- O3-NaScO2 (R-3m): GLLB-SC calculated smallest valence-to-conduction band gap at the same k-point 7.897 eV
- WMoS2Se2, sheet, +2.25% biaxial strain in its plane: PW91 electron affinity χ 4.3 eV
- ScMn$_2$Si$_2$ (Pbcm, orthorhombic): GGA-PBE unit-cell edge length a 7.536 Å, lattice parameter b 7.213 Å, lattice constant c 5.067 Å
- Ge$_3$Br$_2$I$_4$ (P$\bar{3}$m1, trigonal), biaxial ε$_∥$ = +1%, (0001) plane: rev-vdW-DF2 strain perpendicular to the (0001) plane -0.788 %